Computed values

Within r2SCAN, Au$_{7}$Cd$_{3}$ (space group C2/m) (remark: doubtful: the k-mesh, or the interpolation on it, may be too coarse) is found to have a lattice constant a of 15.14 Å, a lattice constant b of 4.210 Å, a lattice constant c of 5.846 Å and a β of the conventional cell of 101.9 °. Within r2SCAN, a neutral gold interstitial ($\mathrm{Au_{i}}$) in AuCoIn$_{3}$ (space group P3m1) (periodic cell with 30 atoms) is found to have a largest shift of a host atom of 0.652 Å. The (001) surface of Sc5ZrRu6 (space group Immm) (13.5 Å film) was studied in r2SCAN, where its work function equals 4.05 eV. The (101) surface of CoSn2 (space group I4/mcm) (6.1 Å film) was studied in vdW-DF-C09, where its density of states within about 0.2 eV of the Fermi level equals 0.764 states/eV per atom. Cd3BPO7 (space group Cm) was studied in r2SCAN, where its density equals 5.154 g/cm³, its mean distance to the nearest neighbour equals 1.665 Å, its lattice constant a equals 10.36 Å, its lattice constant b equals 13.60 Å, its lattice constant c equals 5.181 Å and its β of the conventional cell equals 119.9 °. Within r2SCAN, Sb substituting for Se (next to 1 Ta and 2 W) in a sheet of TaWS2Se2 (1 in 12) is found to have a lattice constant a of 3.331 Å, a lattice constant b of 5.763 Å, a height between the outermost atoms of 3.692 Å, a mean distance from the doped site to its 3 nearest neighbours of 2.829 Å and a change in area per atom of -0.546 %. Within SCAN+rVV10, the CdMgS$_{2}$(010) surface (space group Pmmn) (7.9 Å thick) is found to have an ionization energy of 5.57 eV. Within PBEsol, a (100)-oriented film of Ag$_{6}$Pt$_{5}$ (~9 Å thick ({211} of the parent cubic lattice), outermost Pt replaced by Pd) is found to have a density of states within about 0.2 eV of the Fermi level of 0.567 states/eV per atom. Within rev-vdW-DF2, a 2D form of S$_{3}$SeSnTi (space group Pm) (thickness 1 layer) (remark: doubtful) is found to have an electron affinity of 5.84 eV. Within PET-MAD-S 1.6 (machine-learned potential), a neutral niobium-on-hafnium antisite ($\mathrm{Nb_{Hf}}$) in AlHf$_{2}$Nb (space group Cmcm) (32-atom cell, chemical potentials of the pure elements) is found to have a defect formation energy of 0.08 eV. Within r²SCAN+D3(BJ), a 2D form of Se$_{5}$Sn (space group C2/m) (2-layer stack) is found to have an electron affinity of 5.17 eV. Niobium substituting for vanadium ($\mathrm{Nb_{V}}$) in B$_{2}$Rh$_{5}$Sc$_{2}$V (space group P4/mbm) (substitution level 1/4) was studied in r²SCAN+rVV10, where its density of states within about 0.4 eV of the Fermi level equals 0.364 states/eV per atom, its spin polarisation near the Fermi level equals 30.24 %, its net spin moment of the cell equals 5.51 μB and its largest spin moment on one atom equals 1.710 μB. A neutral Cu-on-La antisite (15-fold site) in La3Fe2Cu2Si4 (space group Immm) (33-atom cell) was studied in PBEsol, where its density of states within about 0.4 eV of the Fermi level equals 0.691 states/eV per atom. Within r²SCAN+SOC, a neutral manganese-on-zinc antisite ($\mathrm{Mn_{Zn}}$) in MnZnZr$_{2}$ (space group P4/mmm) (periodic cell with 32 atoms) is found to have a density of states within about 0.4 eV of the Fermi level of 0.872 states/eV per atom. Within HSE06, the (11-20) surface of BaLaPd2Sb2 (space group P-3m1) (4.6 Å film) is found to have a density of states within about 0.2 eV of the Fermi level of 0.935 states/eV per atom. Within PBEsol, the Mn$_{3}$Rh(111) surface (space group Pm$\bar{3}$m) (4.1 Å thick) is found to have a mean distance to the nearest neighbour of 2.296 Å, a distance between the film's outermost nuclei of 2.048 Å and a shortest distance between two atoms of 2.251 Å. Within r²SCAN+D4, the LiNaO$_{2}$(11$\bar{2}$0) surface (space group P6$_{3}$/mmc) (4.9 Å thick) is found to have an electron affinity of 1.54 eV. Within HSE12, hexagonal close-packed Sn is found to have a theoretical band gap of 0.00 eV. In the lab, Sn (α, Fd-3m) shows a band gap of 0.0 eV (0 K). Within HSE06, Cd$_{6}$S$_{2}$Se$_{3}$Te (space group P31m) is found to have a mean electron mass of 0.13 m_e. Within sX-LDA, the Al$_{2}$CaTe$_{4}$(100) surface (space group I422) (12.0 Å thick) is found to have a theoretical smallest direct gap of 2.046 eV. The (10-10) surface of BaLa2Co (space group P-3m1) (10.5 Å film) was studied in AM05, where its theoretical band gap equals 0.00 eV. Within HSE06, W2RuSe4 (space group P-1) is found to have a theoretical widest gap near the Fermi level of 1.088 eV and a theoretical gap between filled and empty levels of 1.088 eV. Within HSE06, bromine substituting for tellurium ($\mathrm{Br_{Te}}$) (next to 6 Pb) in Pb$_{2}$SSnTe$_{2}$ (space group P3m1) (substitution level 1/8) (remark: doubtful) is found to have a net spin moment of the cell of 0.500 μB and a largest spin moment on one atom of 0.024 μB. Within TM, rhodium substituting for silicon ($\mathrm{Rh_{Si}}$) in zircon-type O$_{4}$SiZr (substitution level 1/6) is found to have a net spin moment of the cell of 1 μB and a largest spin moment on one atom of 0.574 μB.